{"compound": "diamond cubic silicon", "system": "niobium in an interstitial position (Nb_i), charge 0, spin 1/2, about C3v symmetry, nucleus: Nb with 10 Si at 2.45 to 2.81 Å, part of the defect and with the most spin", "method": "PBEsol on HSE06 geometries", "remark": "not checked against measurements; sensitive to the k-mesh", "quadrupole coupling eQVzz/h of ⁹³Nb [MHz]": -14.0}